Calculated properties

| Compound | Symmetry | Method | Remark | Result |
|---|---|---|---|---|
| SmIrSi3 | I4mm | HSE06 | - | intrinsic conductivity normalised by the relaxation time τ at 300 K 390 ×10¹⁸ per Ω m s; intrinsic conductivity normalised by the relaxation time τ at 600 K 390 ×10¹⁸ per Ω m s; intrinsic conductivity normalised by the relaxation time τ at 900 K 390 ×10¹⁸ per Ω m s |
| CsAg3Se2 | C2/m | r2SCAN + SOC | The undoped crystal's own electrons and holes change the coefficient by 10 μV/K or more up to 10¹⁸ per cm³ at 600 K and up to 10¹⁹ at 900 K, and the second set's often at heavier doping and lower temperature too. Those values, of which some even have their sign reversed, hang on the gap, and on giving electrons and holes the same relaxation time. r2SCAN usually makes a gap too narrow. HSE06 gives these bands a gap of 0.94 eV | intrinsic conductivity normalised by the relaxation time τ at 300 K 0.00014 ×10¹⁸ per Ω m s; intrinsic conductivity normalised by the relaxation time τ at 600 K 0.042 ×10¹⁸ per Ω m s; intrinsic conductivity normalised by the relaxation time τ at 900 K 0.35 ×10¹⁸ per Ω m s |
| CaZnSi | P63/mmc | HSE06 + SOC | - | intrinsic conductivity normalised by the relaxation time τ at 300 K 22 ×10¹⁸ per Ω m s; intrinsic conductivity normalised by the relaxation time τ at 600 K 27 ×10¹⁸ per Ω m s; intrinsic conductivity normalised by the relaxation time τ at 900 K 35 ×10¹⁸ per Ω m s |
| Ga7AlAs8 | F-43m | r2SCAN + SOC | - | intrinsic conductivity normalised by the relaxation time τ at 600 K 0.00025 ×10¹⁸ per Ω m s; intrinsic conductivity normalised by the relaxation time τ at 900 K 0.011 ×10¹⁸ per Ω m s |